Calculated properties

compound & space group & case & method & result \\
\hline
Cd1 F4 Ni1 & - & thin film exposing the (010) face, film thickness ca. 10 Å, Miller indices {110} in the underlying tetragonal lattice, Br substitution at the outermost F positions & DFT (PBEsol) & mean nearest-neighbour (NN) spacing 2.092 angstrom; separation of the outermost nuclei along the surface normal 10.72 angstrom; nearest-neighbor distance between a substituted site and the rest of the film 2.381 angstrom \\
Cr1 I1 Se1 & Pmmn & 2D slab, thickness 1 layer & r2SCAN+rVV10 & mean nearest-neighbour (NN) spacing 2.592 angstrom; separation of the outermost nuclei along the surface normal 6.045 angstrom; a-axis lattice constant 3.770 angstrom; unit-cell edge length b 4.987 angstrom \\
Ir2 Mg6 Rh1 & P$\bar{3}$m1 & (0001) face, 8.4 Å thin film & r2SCAN meta-GGA & mean nearest-neighbour (NN) spacing 2.638 angstrom; z$_{max}$ − z$_{min}$ of the slab's atomic positions 7.083 angstrom; minimum interatomic distance 2.512 angstrom \\
Hf3 N4 & R$\bar{3}$m & (11$\bar{2}$0) face, 8.5 Å thin film & HSE06 hybrid DFT & mean nearest-neighbour (NN) spacing 2.053 angstrom; z$_{max}$ − z$_{min}$ of the slab's atomic positions 7.274 angstrom; minimum interatomic distance 1.942 angstrom \\
YWB4 & Pbam & (010) surface, 11.6 Å film & r2SCAN meta-GGA & mean nearest-neighbour (NN) spacing 1.982 angstrom; z$_{max}$ − z$_{min}$ of the slab's atomic positions 10.03 angstrom; minimum interatomic distance 1.680 angstrom \\
Ga2 Ge4 La3 & - & thin film exposing the (001) face, ca. 8 Å thick, in the ordered crystal's own setting, outermost Ga sites occupied by Zn & DFT (PBEsol) & mean nearest-neighbour (NN) spacing 2.673 angstrom; separation of the outermost nuclei along the surface normal 6.265 angstrom; nearest-neighbor distance between a substituted site and the rest of the film 2.442 angstrom \\
ordered In$_{0.6}$Ga$_{0.4}$As$_{0.4}$Sb$_{0.6}$ & I$\bar{4}$m2 & (100) face, 4.4 Å thin film & r2SCAN meta-GGA & mean nearest-neighbour (NN) spacing 2.605 angstrom; z$_{max}$ − z$_{min}$ of the slab's atomic positions 3.496 angstrom; minimum interatomic distance 2.390 angstrom \\
ordered Hg$_{0.2}$Zn$_{0.8}$S$_{0.6}$Te$_{0.4}$ & R3m & (11$\bar{2}$0) face, 4.1 Å thin film & r2SCAN meta-GGA & mean nearest-neighbour (NN) spacing 2.339 angstrom; z$_{max}$ − z$_{min}$ of the slab's atomic positions 2.848 angstrom; minimum interatomic distance 2.247 angstrom \\
Sc2HfGa & - & (110) film, about 9 Å thick (on the ordered crystal's own axes), with Pb for the outermost Ga & DFT (PBEsol) & mean nearest-neighbour (NN) spacing 2.919 angstrom; separation of the outermost nuclei along the surface normal 7.963 angstrom; nearest-neighbor distance between a substituted site and the rest of the film 2.949 angstrom \\
Ag5 Mg1 Sr1 & - & thin film exposing the (100) face, thickness ≈ 7 Å, Li substituted for the outermost Ag & DFT (PBEsol) & mean nearest-neighbour (NN) spacing 2.764 angstrom; separation of the outermost nuclei along the surface normal 6.663 angstrom; nearest-neighbor distance between a substituted site and the rest of the film 2.672 angstrom \\
Co1 Ge1 U1 & Pnma & (010) face, 8.7 Å thin film & DFT (PBEsol) & mean nearest-neighbour (NN) spacing 2.330 angstrom; z$_{max}$ − z$_{min}$ of the slab's atomic positions 7.009 angstrom; minimum interatomic distance 2.194 angstrom \\
As1 Cu1 Pd6 & I4/mmm & (100) face, 4.0 Å thin film & r2SCAN meta-GGA & mean nearest-neighbour (NN) spacing 2.534 angstrom; z$_{max}$ − z$_{min}$ of the slab's atomic positions 2.696 angstrom; minimum interatomic distance 2.429 angstrom \\
ordered ScTa$_{0.5}$Nb$_{0.5}$Ge & P$\bar{4}$m2 & (001) face, 7.4 Å thin film & r2SCAN meta-GGA & mean nearest-neighbour (NN) spacing 2.796 angstrom; z$_{max}$ − z$_{min}$ of the slab's atomic positions 4.954 angstrom; minimum interatomic distance 2.774 angstrom \\
Ca1 Ni4 Sn2 & I4/mcm & (101) face, 10.9 Å thin film & r2SCAN meta-GGA & mean nearest-neighbour (NN) spacing 2.518 angstrom; z$_{max}$ − z$_{min}$ of the slab's atomic positions 9.999 angstrom; minimum interatomic distance 2.304 angstrom \\
Ca1 N1 Rh1 & P4/mmm & (110) face, 7.5 Å thin film & r2SCAN meta-GGA & mean nearest-neighbour (NN) spacing 2.085 angstrom; z$_{max}$ − z$_{min}$ of the slab's atomic positions 5.081 angstrom; minimum interatomic distance 1.872 angstrom \\
Cu1 Mg6 Pd2 & P$\bar{3}$m1 & (11$\bar{2}$0) face, 4.6 Å thin film & r2SCAN meta-GGA & mean nearest-neighbour (NN) spacing 2.655 angstrom; z$_{max}$ − z$_{min}$ of the slab's atomic positions 3.124 angstrom; minimum interatomic distance 2.598 angstrom \\
Ag3 Cu1 La4 & P4/mmm & (110) face, 5.2 Å thin film & r2SCAN meta-GGA & mean nearest-neighbour (NN) spacing 2.976 angstrom; z$_{max}$ − z$_{min}$ of the slab's atomic positions 2.900 angstrom; minimum interatomic distance 2.850 angstrom \\
ordered GeSe$_{0.5}$Te$_{0.5}$ & R3m & (11$\bar{2}$0) face, 6.1 Å thin film & HSE06 hybrid DFT & mean nearest-neighbour (NN) spacing 2.544 angstrom; z$_{max}$ − z$_{min}$ of the slab's atomic positions 4.122 angstrom; minimum interatomic distance 2.320 angstrom \\
PbMn2Cl6 & P-31m & (11-20) surface, 9.7 Å film & r2SCAN meta-GGA & mean nearest-neighbour (NN) spacing 2.514 angstrom; z$_{max}$ − z$_{min}$ of the slab's atomic positions 8.866 angstrom; minimum interatomic distance 2.427 angstrom \\
Al1 Nb2 V3 & P6$_{3}$/mmc & (10$\bar{1}$0) face, 8.4 Å thin film & r2SCAN meta-GGA & mean nearest-neighbour (NN) spacing 2.512 angstrom; z$_{max}$ − z$_{min}$ of the slab's atomic positions 7.320 angstrom; minimum interatomic distance 1.872 angstrom \\
ordered Mg$_{0.4}$Cd$_{0.2}$Zn$_{0.4}$Se & I$\bar{4}$m2 & (100) face, 6.2 Å thin film & HSE06 hybrid DFT & mean nearest-neighbour (NN) spacing 2.486 angstrom; z$_{max}$ − z$_{min}$ of the slab's atomic positions 4.529 angstrom; minimum interatomic distance 2.421 angstrom \\
Ca3Y & P4/nmm & (110) surface, 8.0 Å film & r2SCAN meta-GGA & mean nearest-neighbour (NN) spacing 3.658 angstrom; z$_{max}$ − z$_{min}$ of the slab's atomic positions 5.577 angstrom; minimum interatomic distance 3.267 angstrom \\
Ca1 Hf2 Ir2 & I4/mmm & (100) face, 8.8 Å thin film & r2SCAN meta-GGA & mean nearest-neighbour (NN) spacing 2.671 angstrom; z$_{max}$ − z$_{min}$ of the slab's atomic positions 6.648 angstrom \\
Li1 O2 Rb1 Zn1 & I$\bar{4}$m2 & (100) face, 3.5 Å thin film & HSE06 hybrid DFT & mean nearest-neighbour (NN) spacing 2.078 angstrom; z$_{max}$ − z$_{min}$ of the slab's atomic positions 5.577 angstrom; minimum interatomic distance 1.839 angstrom \\
Ag1 Zn4 & C2/m & (001) face, 11.6 Å thin film & r2SCAN meta-GGA & mean nearest-neighbour (NN) spacing 2.585 angstrom; z$_{max}$ − z$_{min}$ of the slab's atomic positions 9.608 angstrom; minimum interatomic distance 2.465 angstrom \\
Al1 Ga1 N1 P1 & P3m1 & (11$\bar{2}$0) face, 5.2 Å thin film & DFT (PBEsol) & mean nearest-neighbour (NN) spacing 1.974 angstrom; z$_{max}$ − z$_{min}$ of the slab's atomic positions 4.315 angstrom; minimum interatomic distance 1.803 angstrom \\
Ca1 Ge2 Pd4 & P4$_{2}$/mnm & (001) face, 9.6 Å thin film & r2SCAN meta-GGA & mean nearest-neighbour (NN) spacing 2.563 angstrom; z$_{max}$ − z$_{min}$ of the slab's atomic positions 7.774 angstrom; minimum interatomic distance 2.446 angstrom \\
HgZnSe2 & Cm & (010) surface, 8.3 Å film & HSE06 hybrid DFT & mean nearest-neighbour (NN) spacing 2.470 angstrom; z$_{max}$ − z$_{min}$ of the slab's atomic positions 6.842 angstrom; minimum interatomic distance 2.404 angstrom \\
Sb1 V1 Zr1 & - & thin film exposing the (100) face, ca. 8 Å thick, in the ordered crystal's own setting, outermost Sb sites occupied by As & DFT (PBEsol) & mean nearest-neighbour (NN) spacing 2.663 angstrom; separation of the outermost nuclei along the surface normal 6.039 angstrom; nearest-neighbor distance between a substituted site and the rest of the film 2.629 angstrom \\
Al2 S1 Si1 & I$\bar{4}$2d & (110) face, 3.9 Å thin film & HSE06 hybrid DFT & mean nearest-neighbour (NN) spacing 2.320 angstrom; z$_{max}$ − z$_{min}$ of the slab's atomic positions 2.984 angstrom; minimum interatomic distance 2.263 angstrom \\
Ag2 Ra1 S4 Sn1 & I222 & (010) face, 7.2 Å thin film & HSE06 hybrid DFT & mean nearest-neighbour (NN) spacing 2.513 angstrom; z$_{max}$ − z$_{min}$ of the slab's atomic positions 6.658 angstrom; minimum interatomic distance 2.392 angstrom \\
Co1 Rh1 Se4 Ti1 & Cm & (010) face, 5.2 Å thin film & r2SCAN meta-GGA & mean nearest-neighbour (NN) spacing 2.402 angstrom; z$_{max}$ − z$_{min}$ of the slab's atomic positions 4.353 angstrom; minimum interatomic distance 2.337 angstrom \\